Task: estimate the optB88-vdW//rev-vdW-DF2 result for CH2CHCH2 adsorbed on Ni/Si-terminated NiSi(010) (axes b < a < c) (remark: the same calculation in rev-vdW-DF2 missed its lab check).
Answer: ΔE_form (ref. CH4(g) and H2(g)) 1.62 eV

Q: What does HSE06 (relaxed in HSE06) give for interstitial F in amorphous Ga2O3 (at a site where it rests at charge -1 as a fluoride ion, with F bonded to Ga at 1.86 Å, Ga at 1.99 Å, Fermi level at the conduction band minimum, against ½F2) (remark: a learned potential made the glass; not checked against measurements; one site in one model)?
A: The defect formation energy E^f[X^q] for q = -1 is -4.06 eV.

Task: estimate the rev-vdW-DF2 result for COOH on Ru(0001) with 5.9 preadsorbed O atoms per nm² (1.02 nm² surface supercell) (remark: this method missed its lab check on clean surfaces).
Answer: E_form (ref. H2O(g), CH4(g), H2(g)) 1.23 eV and change in adsorption energy relative to the clean surface (positive = weaker binding) 0.21 eV

Task: estimate the HISS result for C interstitial (C_i) near the interface, nitrided SiO2 on 4H-SiC polar faces (5.6 Å into the amorphous SiO2 from interface 2, the C face, (000-1), of 4H-SiC against nitrided SiO2, bonded to 2 O + 1 Si at charge +2, bonded to 1 O + 2 Si at charge -2, Fermi level at the VBM of 4H-SiC, against graphite) (remark: one site in one model; includes a wider rearrangement of the stack; not checked against measurements).
Answer: E^f (q = 0) 4.44 eV